With rev-vdW-DF2, we obtain for N/Ti-terminated TiN(100) with adsorbed TiNCl₃ a smallest bond length between Ti of the adsorbate and N of the surface of 1.99 Å, a minimum Ti-Ti bond length between adsorbate and surface of 2.76 Å, a smallest bond length between Cl of the adsorbate and Ti of the surface of 2.48 Å, a smallest bond length between N of the adsorbate and Ti of the surface of 1.83 Å, a longest Ti-Cl bond length in the adsorbate of 2.57 Å and a Ti-N bond length of the adsorbed species of 1.77 Å.